| formula | symmetry | method | result |
|---|---|---|---|
| rhombohedral ZnMn3Cr8S16 (zinc manganese chromium sulfide) | R3m | r2SCAN | hole effective mass in the ab plane 0.90 m_0; c-axis hole effective mass 1.3 m_0 |
| Cu2VO5 | Pnnm | r2SCAN | c-axis hole effective mass 4.1 m_0; hole effective mass along the a axis 7.9 m_0; m_h* along b 11 m_0 |
| triclinic Sr5Cr2N7 (strontium chromium nitride) | P-1 | r2SCAN | effective mass of holes at 11° to the b-axis 14 m_0; hole effective mass m_h* at 12° from the (001) normal 46 m_0 |
| triclinic Mg3Fe4Mo6O24 (magnesium iron molybdenum oxide) | P-1 | r2SCAN+U | hole effective mass at 10° from [111] 17 m_0; effective mass of holes at 15° to the b-axis 34 m_0 |
| triclinic C12H23NO6 | P1 | r2SCAN+rVV10 | effective mass of holes at 4° to the b-axis 3.7 m_0; hole effective mass m_h* at 15° from the (001) normal 19 m_0; m_h at 11° to the (100) plane normal 27 m_0 |
| monoclinic K6H2Cl3F | C2/m | r2SCAN+rVV10 | m_h* along b 3.5 m_0 |
| monoclinic Tl2PaU2S6 (thallium protactinium uranium sulfide) | C2/m | r2SCAN+rVV10 | hole effective mass along the a axis 8.0 m_0; m_h* along b 9.7 m_0 |
| triclinic Ti2ON2 | P1 | r2SCAN | hole effective mass at 2° from [110] 1.2 m_0; hole effective mass m_h* at 19° from the (001) normal 2.3 m_0; hole effective mass at 19° from [1−10] 6.5 m_0 |
| ZnMo2O4 | P1 | r2SCAN+U | hole effective mass along the a axis 9.8 m_0 |
| orthorhombic FrPdF5 (francium palladium fluoride) | Imma | r2SCAN | m_h* along b 5.5 m_0; c-axis hole effective mass 5.8 m_0 |
| tetragonal VSeI | I-4m2 | r2SCAN+rVV10 | hole effective mass in the ab plane 5.5 m_0 |
| Ba2Cu2PuSe5 | C2/m | r2SCAN+rVV10 | m_h* along b 0.57 m_0; hole effective mass along the a axis 1.5 m_0; m_h* (⊥ ab plane) 4.9 m_0 |